Simulation summary

Calculations on Ba3Sn2O7 (I4/mmm) with an estimate of the branch point (r²SCAN) yield a height of the branch point above the valence-band top of 2.71 eV.

With an estimate of the branch point (r²SCAN), we obtain for GaPO4 (C2221, #20) a height of the branch point above the valence-band top of 3.90 eV.

With an estimate of the branch point (r²SCAN+rVV10), we obtain for B2AsP (I-42d) a height of the branch point above the valence-band top of 0.03 eV.

With an estimate of the branch point (r²SCAN+rVV10), we obtain for Cd2TeSe (P-4m2) a height of the branch point above the valence-band top of 1.01 eV.

Calculations on Mg2Si2AsP3 (C2, #5) with an estimate of the branch point (r²SCAN) yield a height of the branch point above the valence-band top of 0.71 eV.

Calculations on Cd2ZnS3 (Imm2) with an estimate of the branch point (r²SCAN) yield a height of the branch point above the valence-band top of 1.48 eV.

Calculations on TlIn2GaSe4 (I222, #23) with an estimate of the branch point (r²SCAN) yield a height of the branch point above the valence-band top of 0.30 eV.

Calculations on InGa2N3 (Cmc21, #36) with an estimate of the branch point (r²SCAN) yield a height of the branch point above the valence-band top of 1.71 eV.